Computed values

HSE gives Cu1 Fe2 Mo1 Pt4 (P4/mmm) a magnetic moment of 0.95 μB per atom.
r²SCAN+D3(BJ) predicts that Co2 S1 (Cmcm) (pressure: 8 GPa) has a unit cell dimension a of 3.311 Å, a b of 12.84 Å, a lattice constant c of 3.484 Å, a volumetric mass density of 6.725 g/cm³, an average distance from each atom to its closest neighbor of 2.128 Å and a minimum first-shell distance around S of 2.122 Å.
r²SCAN predicts that B4 Fe2 Nb1 (Immm) has a mean density of states in a window of roughly ±0.2 eV centred on EF of 0.400 states/eV per atom, a spin polarisation near the Fermi level of -52.77 % and a maximum atom-resolved spin moment of 1.407 Bohr magnetons.
r²SCAN+rVV10 predicts that Al2 Co1 Ga1 (Cmcm) (-3% (010) biaxial strain) has an atomic volume of 13.2 Å³ per atom.
GLLB-SC gives 3R-tungsten disulphide (+1.5% strain applied along the [1-100] axis) a calculated E_gap of 1.65 eV. When unstrained WS2 (3R, R3m) is measured, the optical gap is 2.07 eV.
GGA-PBEsol gives Co1 Pt1 (P-3m1) (+1% (0001) biaxial strain, out-of-plane dimension fixed) (remark: doubtful) a magnetocrystalline anisotropy energy (MAE, easy axis positive) of 0.018 meV per atom and a magnetocrystalline anisotropy energy density (positive for an easy axis) of 0.212 MJ/m³. As measured, unstrained Co1 Pt1 (L1_0) has a magnetic anisotropy constant of 4.9 MJ/m³ (298 K, uniaxial constant Ku).
HSE gives Cd1 Cu2 Ge1 Te4 (I-42m) (applied [110]–[001] shear of +4.5%) a calculated E_gap of 0.64 eV.
HSE predicts that Cl6 Cs2 K1 Mo1 (Fm-3m) has a magnetic moment of 0.30 μB per atom.
HSE gives Pb4 S13 Sb6 (P1) (pressure: 0.5 GPa) a calculated lowest direct band-gap energy E_dir of 1.568 eV.
vdW-DF2 gives La2Cu2Au3 (C2/m) (on the lattice of La2Pd2Au3) a mean density of states in a window of roughly ±0.2 eV centred on EF of 0.652 states/eV per atom.
r²SCAN gives Bi1 Ga1 Hf2 Ni2 (P-4m2) a volumetric mass density of 11.47 g/cm³, an average distance from each atom to its closest neighbor of 2.598 Å, a unit cell dimension a of 4.259 Å, a lattice constant c of 6.010 Å and an average Ni-site bond length (8 nearest neighbors) of 2.606 Å.
r²SCAN gives kesterite Cu2ZnSiS4 (I-4) a volumetric mass density of 4.043 g/cm³, an average distance from each atom to its closest neighbor of 2.208 Å, a unit cell dimension a of 5.262 Å, a lattice constant c of 10.35 Å and an average Si-site bond length (4 nearest neighbors) of 2.148 Å. Experimentally, Cu2ZnSiS4 (orthorhombic wurtz-stannite, Pmn21) has a density of 3.97 g/cm³ (calculated from X-ray cell).
BLYP gives Al4 Co5 Ni1 Ti2 (I4/mmm) (+0.5% strain applied along the [001] axis) a mean density of states in a window of roughly ±0.4 eV centred on EF of 0.681 states/eV per atom.
DFT-LDA predicts that CuCNSe (P63mc) has a calculated E_gap of 1.75 eV.
vdW-DF-cx predicts that Cr2 Nb1 O8 Ti1 (C222) has a calculated E_gap of 0.00 eV.
GGA-PBEsol gives CsHgAlF6 (P312) (remark: doubtful: two programs disagree under PBEsol) a hole eff. mass (directional harmonic avg.) of 6.429 m₀.